Simulation summary

crystal  space group  case  method  result
LaAuSe₂  Pnnm  -  vdW-DF  hole effective mass (harmonic mean over directions) 0.736 m₀
BePb3Te3S  R3m  -  TASK  hole effective mass (harmonic mean over directions) 0.414 m₀
Zn₄O₃S  I4̄2m  +0.8% uniaxial strain along [110]  PBEsol  hole effective mass (harmonic mean over directions) 0.371 m₀; E(ε) − E(0) 0.252 meV/atom; axial stress under uniaxial loading (tensile positive) 0.814 GPa
Ti₂PtNiGe₂  R3m  -  SCAN  hole effective mass (harmonic mean over directions) 0.937 m₀